Simulation summary

According to scalar-relativistic MP2, a pair of neutral K and Ni atoms in vacuum (lowest electronic state found, relative to the separate atoms) (remark: not checked against measurements) has a pair interaction energy at an interatomic distance of 0.2 Å of 9999.6 eV, a pair interaction energy at an interatomic distance of 0.25 Å of 6197.5 eV, a pair interaction energy at an interatomic distance of 0.3 Å of 3983.1 eV, a pair interaction energy at an interatomic distance of 0.35 Å of 2670.9 eV, a pair interaction energy at an interatomic distance of 0.4 Å of 1871.6 eV and a pair interaction energy at an interatomic distance of 0.45 Å of 1364.0 eV. At the DD-PBE0 on HSE06 geometries level, Fe(Si) in α-quartz SiO2 (P3221, trigonal) (charge +1, spin 3/2, about C2 symmetry, nucleus: Si with 4 O at 1.59 to 1.66 Å, 3.21 Å from the atom with the most spin, mean of 2 alike) (remark: the isotropic part lacks core polarization) shows an isotropic HFCC of ²⁹Si of -9.60 MHz and a ²⁹Si dipolar hyperfine coupling T (A∥ = a_iso + 2T) of -1.22 MHz. At the harmonic transition-state theory on rev-vdW-DF2 level, the reaction CoCp(CO)2* + H* → Co(CO)2* + CpH* on Al/Co-terminated CoAl(110) (remark: this method missed its lab check on barriers; only an estimate, as no saddle converged) shows a base-10 logarithm of the per-site reverse rate constant in s⁻¹ at 300 °C and unit coverages of 5.4. According to r²SCAN, Sr(In) in cubic In2O3 (S6-symmetric In site, charge -1) has a d(Sr–O) for the 6 closest O atoms of 2.42 Å and a stretching force constant between strontium and each of its 6 nearest oxygen atoms of 3.6 eV/Å². According to r²SCAN, O-site N in amorphous In-Zn mixed oxide ([In]:[Zn] = 1:3) (at an O site originally bonded to Zn at 1.99 Å, Zn at 2.02 Å, In at 2.13 Å, In at 2.30 Å) (remark: a learned potential made the glass; not checked against measurements, and a related check on crystals missed; a single hole may be bound too weakly; one site in one model) has a transition level ε(-1/0) measured down from the CBM of 0.75 eV and an acceptor ionization energy (-1/0) of 0.27 eV. According to r2SCAN+rVV10, polar Pca2₁ Hf0.5Zr0.5O2 with cation-site fractions of 6.25% Al and 6.25% Ta (stress-free, one quasi-random Hf14Zr14Al2Ta2O64 cell, single domain, axis 1 the long one and 3 along the polarization as counted from fluorite) (remark: not checked against measurements) has an elastic stiffness coefficient c11 (Voigt notation) of 337 GPa, an elastic stiffness coefficient c22 (Voigt notation) of 392 GPa, an elastic stiffness coefficient c33 (Voigt notation) of 391 GPa, an elastic stiffness coefficient c23 (Voigt notation) of 130 GPa, an elastic stiffness coefficient c13 (Voigt notation) of 96 GPa and an elastic stiffness coefficient c12 (Voigt notation) of 127 GPa. According to PBEsol, polar orthorhombic (space group No. 29) Hf0.5Zr0.5O2 co-substituted with Gd (6.25% of cation sites) and Sc (6.25% of cation sites) plus compensating O-site vacancies (3.12% of O sites) (stress-free, one quasi-random Hf14Zr14Gd2Sc2O62 cell, single domain, axis 1 the long one and 3 along the polarization as counted from fluorite) (remark: not checked against measurements; the polar phase is strongly distorted; functionals disagree widely) has an e33 of 0.05 C m⁻². According to scalar-relativistic Hartree-Fock, a pair of neutral Be and Pb atoms in vacuum (lowest electronic state found, relative to the separate atoms) (remark: not checked against measurements; lacks spin-orbit coupling, which matters here) has a pair interaction energy at an interatomic distance of 1.4 Å of 12.27 eV, a pair interaction energy at an interatomic distance of 1.5 Å of 8.375 eV, a pair interaction energy at an interatomic distance of 1.6 Å of 5.574 eV, a pair interaction energy at an interatomic distance of 1.8 Å of 2.147 eV, a pair interaction energy at an interatomic distance of 2 Å of 0.475 eV and a pair interaction energy at an interatomic distance of 2.2 Å of -0.264 eV. At the r2SCAN+rVV10//rev-vdW-DF2 level, HCOOH(a) → COOH(a) + H(a) on the Mo(110) surface with a preadsorbed chlorine density of 5.3 atoms/nm² (1.12 nm² cell) (remark: the same calculation in rev-vdW-DF2 missed its lab check on clean surfaces' barriers; the barrier may be too high, as the path starts above the reactants' lowest state; the layer rearranges into a higher form than its reference, and a lower one may exist) shows a reverse barrier height, E_b,rev, from products at infinite separation on the surface of 1.00 eV and a coverage-induced shift of the transition-state energy from its clean-surface value, both relative to the gas phase of 0.59 eV. At the HSE06 on r2SCAN geometries level, the I2 stacking fault on (0001) in a random wurtzite Ga0.5Al0.5N alloy (without segregation) (remark: the same calculation in r2SCAN missed its lab check) shows a SFE of 118 mJ/m². According to PBE0-D3(BJ)//ωB97X-D3(BJ), the gas-phase dissociative ionization e⁻ + AlCl(OtBu) → Al(OtBu) + Cl⁺ + 2 e⁻ (remark: not checked against measurements) has a thermodynamic threshold energy at 0 K of 16.06 eV. At the r2SCAN on r2SCAN+rVV10 geometries level, intact adsorbed NbCl5 on bare RuAl (110) substrate (coverage 1.00 per nm²) (remark: at best metastable, as a reacted form is lower) shows a work function after adsorption of 5.68 eV. According to r2SCAN+rVV10, MoO2Cl2 adsorbed on the bare (111) facet of Ir (coverage 0.98 per nm², intact) (remark: this method missed its lab check; partly dissociated, with a bond stretched by over 18%; at best metastable, as a reacted form is lower in r2SCAN+rVV10) has a ΔE_ads (negative means binding) of -2.33 eV. According to r2SCAN+rVV10, Pt_S defect in a free-standing 2H-MoS2 monolayer has a charge state with the lowest formation energy at midgap E_F of 0.00 e. At the ωB97M-V//ωB97X-D3(BJ) level, gaseous GeMe2(NH2)2 (name: diaminodimethylgermane) shows an energy change on structural relaxation of the cation after vertical ionization of -0.70 eV. According to r²SCAN, P(i) in 3C-GaP (charge +1, Cs symmetry, local vibrational mode: the 2nd highest of 6 found about its light atoms, mainly a stretch of Ga-P) (remark: further local modes may be missing) has a harmonic vibrational frequency of 463 1/cm and a vibrational wavenumber in the harmonic approximation using a cell with 64 sites and a single k point of 462 1/cm.